We ran r²SCAN+rVV10 on HfCl4 adsorbed on a full inhibitor layer of 1,2-ethanedithiol (bound by ethanedithiol → C2H4* + 2 S* + H2; 2.0 per nm²) on bare tungsten(110) (1.48 nm² cell) (remark: the inhibitors move aside, over an unknown barrier) and found that its minimum interatomic distance between Hf of the adsorbed molecule and S of the inhibitor layer is 2.68 Å, its shortest Cl–W distance between the molecule and the surface (Cl in the molecule, W in the surface) is 2.51 Å, its h(Hf) of the precursor above the uppermost heavy atom of the unperturbed layer is 1.8 Å and its net Bader charge of the adsorbed molecule is -0.10 e.
When tetrakis(dimethylamido)hafnium adsorbed on a full inhibitor layer of methanethiol (bound by MeSH + OH* → CH3S* + H2O; 3.3 per nm²) on a-HfO2 with a surface OH coverage of 6.7 per nm² (1.19 nm² cell) is calculated with r²SCAN+rVV10 (remark: one patch of a glass that a learned potential made), the minimum interatomic distance between Hf of the adsorbed molecule and S of the inhibitor layer is 3.19 Å, the h(Hf) of the precursor above the uppermost heavy atom of the unperturbed layer is 0.2 Å and the net Bader charge of the adsorbed molecule is -0.01 e.
We ran r²SCAN+rVV10 on tetrakis(dimethylamido)hafnium adsorbed on a full inhibitor layer of butanethiol (bound by BuSH + OH* → C4H9S* + H2O; 3.1 per nm²), less one molecule per cell, on amorphous Ta2O5 with 4.7 OH per nm² (1.27 nm² cell) (remark: one patch of a glass that a learned potential made; the slab has a lower form) and found that its minimum interatomic distance between Hf of the adsorbed molecule and S of the inhibitor layer is 2.74 Å, its shortest N–Ta distance between the molecule and the surface (N in the molecule, Ta in the surface) is 2.21 Å, its h(Hf) of the precursor above the uppermost heavy atom of the unperturbed layer is -1.6 Å and its net Bader charge of the adsorbed molecule is 0.12 e.